Computed values

* GeS (R3m, No. 160), -3% biaxial strain parallel to (0001): PBEsol wavenumber of the lowest-lying optical phonon at the Brillouin zone centre (negative if imaginary) 136.4 1/cm
* YScInN3 (P3m1, No. 156): SevenNet-l3i5 (machine-learned potential) wavenumber of the lowest-lying optical phonon at the Brillouin zone centre (negative if imaginary) 105.8 1/cm
* InCu7O4 (P2/m, No. 10): SevenNet-l3i5 (machine-learned potential) wavenumber of the lowest-lying optical phonon at the Brillouin zone centre (negative if imaginary) 49.01 1/cm
* CoNiSi4 (P4/mmm, No. 123), pressure: 3 GPa: LDA wavenumber of the lowest-lying optical phonon at the Brillouin zone centre (negative if imaginary) 191.4 1/cm
* PdCoGeSi (Pm, No. 6): SevenNet-0 (machine-learned potential) wavenumber of the lowest-lying optical phonon at the Brillouin zone centre (negative if imaginary) 88.34 1/cm
* c-Zr3N4: PBEsol wavenumber of the lowest-lying optical phonon at the Brillouin zone centre (negative if imaginary) 140.7 1/cm, birefringence Δn (n_e − n_o) 0.000
* Rb2PdF6 (Fm-3m, No. 225): SevenNet-0+D3(BJ) (machine-learned potential) wavenumber of the lowest-lying optical phonon at the Brillouin zone centre (negative if imaginary) 64.29 1/cm
* YSc2N3 (P-3m1, No. 164): MACE-MPA-0+D3(BJ) (machine-learned potential) wavenumber of the lowest-lying optical phonon at the Brillouin zone centre (negative if imaginary) 155.1 1/cm